Simulation summary

Compound & Space group & System & Method & Result \\
\hline
Ag$_2$H$_6$N$_2$IBr & Pm & - & MACE-MPA-0 (machine-learned potential) & formation energy -0.49 eV/atom \\
Si$_3$C & Pmn2$_1$ & -0.5% biaxial strain in the (100) plane & GFN1-xTB (tight binding) & density of states within about 0.2 eV of the Fermi level 0.044 states/eV per atom; energy relative to the unstrained cell 0.611 meV/atom; mean in-plane stress, positive in tension -1.337 GPa \\
Ca$_2$CdZnTe$_2$Se$_2$ & Pmm2 & - & PBEsol+D3(BJ)+SOC & computed smallest direct gap 0.966 eV \\
Ag2Al2SO3 & Pc & - & PBEsol & hole mass (harmonic mean over directions) 2.301 m_e; shear modulus (Hill average) 22.22 GPa; Young's modulus (Hill average) 61.44 GPa; highest zone-centre vibration of the computed cell 874.6 cm⁻¹; energy of mixing from AgAlO2 and AgAlS2 in the Pna21 structure -5.922 meV/atom; Poisson's ratio (Hill average) 0.383 \\